| Crystal | Space group | Case | Functional | Volume [Å³ per atom] |
|---|---|---|---|---|
| Cl4 Cs2 I2 Te1 | I4/mmm, tetragonal | at 4.5 GPa | LDA | 28.8 |